Calculated properties

ωB97M-V//r2SCAN+rVV10 gives MeNHNH2 adsorbed on α-cristobalite SiO2(101) with 4.9 single silanols per nm² (molecularly adsorbed at 0.61 per nm²) (remark: the same calculation in r2SCAN+rVV10 missed its lab check) an adsorption energy (negative if bound) of -0.91 eV.